DFT results

| Formula | Symmetry | System | Method | Quadrupole coupling eQVzz/h of ²⁷Al [MHz] | Net spin on the atom (in its Voronoi cell) [electrons] |
|---|---|---|---|---|---|
| wurtzite AlN | #186 | V_{N}-Sc_{Al} pair, charge 0, spin 1/2, about Cs symmetry, nucleus: Al with 4 N at 1.87 to 1.90 Å, 5.35 Å from the atom with the most spin, mean of 2 alike | r2SCAN on HSE06 geometries | 2.03 | 0.009 |